DFT results

Calculations on Sc2O2S (space group P-3m1, no. 164) (lattice parameters set to Sc2O2Se values) with WC yield a calculated Eg^dir of 2.636 eV. Calculations on Cu4ZnAl (space group C2/m, no. 12) (ε_biax = -1.5% in the (100) plane) with BEEF-vdW yield a mean atomic volume of 12.8 Å³ per atom. Calculations on Al3PSb2 (space group P3m1, no. 156) with r2SCAN meta-GGA yield a mean atomic volume of 26.3 Å³ per atom. Calculations on Ca2PtGaO6 (space group R-3, no. 148) with r2SCAN-L yield an electronic density of states near the Fermi level (within about 0.4 eV) of 0.485 states/eV per atom. Calculations on CsBrF2 (space group P6_3/mmc, no. 194) with DFT-LDA yield a static dielectric constant κ of 5.4. Calculations on TiWAl (space group P63/mmc) with DFT-LDA yield an electronic density of states near the Fermi level (within about 0.2 eV) of 0.551 states/eV per atom. Calculations on BaMgPd2Zn2 (space group P-3m1, no. 164) (ε_biax = +0.5% in the (11-20) plane) with r2SCAN+SOC yield a mean atomic volume of 21.6 Å³ per atom. Calculations on HfTa2Mo (space group P4/mmm, no. 123) with DFT (PBEsol) yield a ρ(300 K) of 25.5 μΩ·cm. Calculations on NaSbS2 (space group C2/c, no. 15) with PET-MAD-S 1.6 (machine-learned potential) yield a formation enthalpy of -0.84 eV per atom. With HSE06 hybrid DFT, we obtain for Mg3Sc4Ti (space group P4/mmm, no. 123) an electronic density of states near the Fermi level (within about 0.2 eV) of 0.574 states/eV per atom. With DFT (PBEsol), we obtain for Sn3NbGa2N2 (space group P3m1) a formation enthalpy of 0.00 eV per atom. With r2SCAN meta-GGA, we obtain for Rb2HgBr3Cl (space group Cm, no. 8) an electron effective mass of 0.40 m_e.